Q: What does HSE06 give for an O vacancy near the o-HfO2(100)/a-Al2O3 interface (a-Al2O3 side, 1.0 Å from interface 2, local coordination 2 Al + 1 Hf) (remark: one site in one model; a lower structure may be missing; this method missed its lab check)?
A: The effective correlation energy U_eff at charge state +1 is 0.37 eV.

Task: estimate the transition-state theory with Eckart tunneling on CCSD(T)//ωB97X-D3(BJ) result for the gas-phase protolysis Ru(OH)F4 + H2O → Ru(OH)2F3 + HF (remark: the same calculation in ωB97M-V missed its lab check on rates; needs a change of spin, so may be far slower; overstated, as the saddle lies below the reactants; its basis overbinds saddles with such heavy atoms, so the barrier is probably too low).
Answer: log10 of the second-order rate constant (cm^3 molecule^-1 s^-1) for the S = 3/2 pathway at 100 °C in the infinite-pressure limit -9.3, log10 of the second-order rate constant (cm^3 molecule^-1 s^-1) for the S = 3/2 pathway at 200 °C in the infinite-pressure limit -9.3, log10 of the second-order rate constant (cm^3 molecule^-1 s^-1) for the S = 3/2 pathway at 300 °C in the infinite-pressure limit -9.7 and log10 of the second-order rate constant (cm^3 molecule^-1 s^-1) for the S = 3/2 pathway at 400 °C in the infinite-pressure limit -10.2

Task: estimate the r2SCAN result for the lithium-silver pair (Li_{i}–Ag_{Zn}) in ZnO (charge +1, Cs symmetry, local vibrational mode: the 4th highest of 5, mostly of atoms other than the defect's Li, in a phonon gap) (remark: its lab check passed, but had no case like this).
Answer: change in harmonic vibrational wavenumber on substituting ⁶Li for ⁷Li in the defect 1.0 cm⁻¹

Q: What does DD-PBE0 on HSE06 geometries give for substitutional magnesium on the boron site (Mg_{B}) in c-BN (charge +1, spin 1, about C3v symmetry, nucleus: B with 4 N at 1.55 to 1.57 Å, 2.76 Å from the atom with the most spin, mean of 6 alike) (remark: probably depends on the cell's size)?
A: The isotropic ¹¹B hyperfine coupling constant is -2.02 MHz, the axial part b of the boron-11 hyperfine tensor (where A∥ = a + 2b) is 0.22 MHz, the ¹¹B quadrupolar coupling constant C_Q is -0.11 MHz and the site spin magnetisation (Voronoi-cell integration) is -0.003 electrons.